At the HSE06 on r2SCAN geometries level, an O atom (bonded to 1 In, 1 Ga and 2 Zn; 3.58 Å from the defect) at an O vacancy (charge 0; the missing O was bonded to 1 In, 1 Ga and 2 Zn; nearest metals Ga at 1.7 Å, In at 1.8 Å, Zn at 2.5 Å, Zn at 2.6 Å and Ga at 3.4 Å) in amorphous InGaZnO4 (cooled at 270 K/ps) (remark: such values missed their lab check; a learned potential made the glass) shows a quadrupole coupling C_Q of ¹⁷O of -1.71 MHz.